Simulation summary

1. ordered Sc2Se1.5S1.5 in P21/m: r²SCAN+rVV10 mean surface energy of the equilibrium shape 0.53 J/m², share of the equilibrium shape on its main form of face 43 %, flatness of the equilibrium shape 1.96, elongation of the equilibrium shape 1.15, sphericity of the equilibrium shape 0.83, formation energy of a 5 nm particle -1.914 eV per atom
2. MnAs2O4 in P42/mbc: r²SCAN+U mean surface energy of the equilibrium shape 0.33 J/m², share of the equilibrium shape on its main form of face 62 %, flatness of the equilibrium shape 1, elongation of the equilibrium shape 1.35, sphericity of the equilibrium shape 0.90, formation energy of a 5 nm particle -1.527 eV per atom
3. Li2Ni12As7 in P-6, face: (0 0 1): r²SCAN+rVV10 mean surface energy of the equilibrium shape 1.28 J/m², share of the equilibrium shape on its main form of face 37 %, flatness of the equilibrium shape 1, elongation of the equilibrium shape 1.05, sphericity of the equilibrium shape 0.96, formation energy of a 5 nm particle -0.244 eV per atom
4. lanarkite-type dilead molybdate: r²SCAN mean surface energy of the equilibrium shape 0.30 J/m², share of the equilibrium shape on its main form of face 54 %, flatness of the equilibrium shape 1.31, elongation of the equilibrium shape 1.24, sphericity of the equilibrium shape 0.88, formation energy of a 5 nm particle -1.752 eV per atom